First-principles data

## MgRhCuZn (Pmmm)
TPSS results
mean density of states in a window of roughly ±0.2 eV centred on E_F: 0.274 states/eV per atom
⟨v_F⟩: 6.644 10⁵ m/s